DFT results

We ran optB86b-vdW on Cl3GaLiNb2Se4 [R3] and found that its crystal density is 4.32 g/cm³, its formation energy with respect to competing phases is 45 meV per atom and its total density of states (TDOS) at EF is 0.28 per eV per atom.
We ran DFT-r2SCAN on the Ta-Fe-Os-Al compound Ta2FeOsAl2 [Cmcm] and found that its crystal density is 12.36 g/cm³, its formation energy with respect to competing phases is 29 meV per atom, its cohesive energy is 6.39 eV per atom and its total density of states (TDOS) at EF is 0.47 per eV per atom.
We ran r2SCAN+rVV10 on BaF6Ge [R-3m] and found that its crystal density is 4.97 g/cm³, its formation energy with respect to competing phases is -125 meV per atom and its cohesive energy is 4.87 eV per atom. Experiment gives it a density of 4.56 g/cm³.
We ran DFT-r2SCAN on C2Hf7KN8Nb [Pm] and found that its crystal density is 9.56 g/cm³, its formation energy with respect to competing phases is 53 meV per atom, its cohesive energy is 7.13 eV per atom and its total density of states (TDOS) at EF is 0.11 per eV per atom.